Hg₃SnH₄ (space group P-1) by r2SCAN → ε2 at 0.5 eV excluding the intraband (Drude) term 52, ε2 at 0.75 eV excluding the intraband (Drude) term 40, ε2 at 1 eV excluding the intraband (Drude) term 28, ε2 at 1.25 eV excluding the intraband (Drude) term 16, ε2 at 1.5 eV excluding the intraband (Drude) term 11, ε2 at 2 eV excluding the intraband (Drude) term 5.1
Hf₂Ni₃CuIn₂ (space group P3m1) by r2SCAN → ε2 at 0.5 eV excluding the intraband (Drude) term 42, ε2 at 0.75 eV excluding the intraband (Drude) term 39, ε2 at 1 eV excluding the intraband (Drude) term 30, ε2 at 1.25 eV excluding the intraband (Drude) term 19, ε2 at 1.5 eV excluding the intraband (Drude) term 13, ε2 at 2 eV excluding the intraband (Drude) term 12
SrY₂Al₉ (space group R-3m) by r2SCAN → ε2 at 3 eV excluding the intraband (Drude) term 18, ε2 at 5 eV excluding the intraband (Drude) term 4.9
EuAg5In (space group Pnma) by r2SCAN → ε2 at 0.5 eV excluding the intraband (Drude) term 116, ε2 at 0.75 eV excluding the intraband (Drude) term 65, ε2 at 1 eV excluding the intraband (Drude) term 45, ε2 at 1.25 eV excluding the intraband (Drude) term 32, ε2 at 1.5 eV excluding the intraband (Drude) term 23, ε2 at 2 eV excluding the intraband (Drude) term 13
CrMn₂CoN (space group P4/mmm) by r2SCAN → ε2 at 0.5 eV excluding the intraband (Drude) term 21, ε2 at 0.75 eV excluding the intraband (Drude) term 26, ε2 at 1 eV excluding the intraband (Drude) term 22, ε2 at 1.25 eV excluding the intraband (Drude) term 19, ε2 at 1.5 eV excluding the intraband (Drude) term 19, ε2 at 2 eV excluding the intraband (Drude) term 18
Ca3Rh2Pt2Ge4 (space group Immm) by r2SCAN → ε2 at 3 eV excluding the intraband (Drude) term 8.7, ε2 at 5 eV excluding the intraband (Drude) term 5.6
Mg₁₄NiZn (space group P-6m2) by r2SCAN → ε2 at 3 eV excluding the intraband (Drude) term 4.0, ε2 at 5 eV excluding the intraband (Drude) term 0.86
V₃Al (space group Pm-3n) by r2SCAN → ε2 at 0.5 eV excluding the intraband (Drude) term 79, ε2 at 0.75 eV excluding the intraband (Drude) term 51, ε2 at 1 eV excluding the intraband (Drude) term 39, ε2 at 1.25 eV excluding the intraband (Drude) term 35, ε2 at 1.5 eV excluding the intraband (Drude) term 30, ε2 at 2 eV excluding the intraband (Drude) term 27